r²SCAN predicts that a neutral Ge vacancy in Ru4GeSi3 (R3) (32-atom cell, from the pure elements) (remark: doubtful: it includes the strain energy of another functional's geometry) has a ΔE_f of 2.5 eV.

GGA-PBEsol gives MoRuSi2 (#25) a density ρ of 7.648 g/cm^3, a mean NN distance of 2.459 Å, a mean interatomic distance between ruthenium and its 6 nearest neighbouring atoms of 2.448 Å and a mean interatomic distance between molybdenum and its 6 nearest neighbouring atoms of 2.504 Å.

LAK predicts that Pt2Ag2MgPb (#44) (remark: doubtful: it includes the strain energy of another functional's geometry) has a formation energy referenced to the Imma phases of PtAgPb and PtAgMg of 23.80 meV atom⁻¹.

GGA-PBEsol predicts that W substituting for Nb in TaNbAl6 (Cmmm) (under -0.75% of biaxial strain in the (010) plane ({001} on the underlying tetragonal axes), 1 in 4) has a substitution energy E_sub of 1.2 eV.

GGA-PBE predicts that neutral V_Ge in β-Ge3N4 (28-atom cell, N-rich) has a ΔE_f of 8.7 eV.

SevenNet-l3i5+D3(BJ) (machine-learned potential) gives BiSb3Se6 (#160) a Hill-averaged shear modulus G_H of 19.07 GPa, a modulus of elasticity (Hill average) of 49.81 GPa, a C11 of 77.26 GPa, a C12 of 31.94 GPa, a C13 of 32.25 GPa and a C33 of 48.34 GPa.

DFT-LDA predicts that the (001) surface of CoNiSi2 (P21) (13.3 Å film) has an average DOS within approximately ±0.2 eV of the Fermi level of 0.478 states/eV per atom.

HSE gives K2BrCl (#123) a computed maximum bandgap in the neighbourhood of the Fermi energy of 6.042 eV and a computed energy of the lowest unoccupied state relative to the highest occupied state of 6.042 eV.